First-principles data

- wurtzite AlN, substitutional Ru impurity at the Al site, charge 0, spin 1/2, about C1 symmetry, nucleus: Al with 4 N at 1.88 to 1.91 Å, 3.21 Å from the atom with the most spin: HSE06 (remark: the isotropic part lacks core polarization) smallest-magnitude principal component of A(²⁷Al) 9.16 MHz, aluminum-27 A-tensor principal value ranked second by magnitude 9.60 MHz, largest-magnitude principal component of A(²⁷Al) 11.6 MHz
- alpha-Al<sub>2</sub>O<sub>3</sub> (R-3c), Ge–Zr complex (Ge<sub>Al</sub>–Zr<sub>Al</sub>), charge +1, spin 1/2, about C3 symmetry, nucleus: Al with 6 O at 1.82 to 2.06 Å, 2.92 Å from the atom with the most spin, mean of 3 alike: HSE06 (remark: this charge is never the stable one; the isotropic part lacks core polarization) smallest-magnitude principal component of A(²⁷Al) -3.19 MHz, aluminum-27 A-tensor principal value ranked second by magnitude -4.42 MHz, largest-magnitude principal component of A(²⁷Al) -4.88 MHz
- cubic Y2O3 (Ia-3), Al on Y's site, charge +2, spin 1, on the Y site with 6 O at a mean 2.28 Å, about C2 symmetry, nucleus: Al with 4 O at 1.82 to 1.86 Å, part of the defect, 2.89 Å from the atom with the most spin: HSE06 (remark: the isotropic part lacks core polarization) smallest-magnitude principal component of A(²⁷Al) -4.21 MHz, aluminum-27 A-tensor principal value ranked second by magnitude -4.66 MHz, largest-magnitude principal component of A(²⁷Al) -4.90 MHz